Computed values

When RbGd2CuTe4 in Cmcm is calculated with r²SCAN+rVV10, the mean atomic spin moment of gadolinium including its induced spin density is 7 Bohr magnetons.